When monoclinic S2SiTe3Y6 (C2/m) is calculated with r2SCAN+rVV10, the shortest Y–Si bond length is 2.78 Å, the shortest Y–S bond length is 2.80 Å and the shortest Y–Te bond length is 3.11 Å.

We ran r2SCAN on monoclinic Ag5Ga6Mg (C2/m) and found that its shortest Ag–Ga bond length is 2.69 Å and its shortest Mg–Ga bond length is 2.77 Å.

We ran r2SCAN+U on trigonal Cl6InLiU (P-31c) and found that its shortest Li–Cl bond length is 2.60 Å, its shortest U–Cl bond length is 2.64 Å and its shortest In–Cl bond length is 3.18 Å.

We ran r2SCAN on hexagonal AgLuSn (P-62m) and found that its shortest Ag–Sn bond length is 2.79 Å and its shortest Lu–Sn bond length is 3.09 Å.